Simulation summary

unsupported (010) nanosheet comprising 6 cationic layers of orthorhombic Pca21-HfO2, polar axis c, with 1 HCl taken up on each face per 26 Å² cell
functional: LDA on r2SCAN+rVV10 geometries
remark: not checked against measurements; the bare film is only metastable
reaction energy per HCl taken up by the bare film (negative if exothermic): -2.298 eV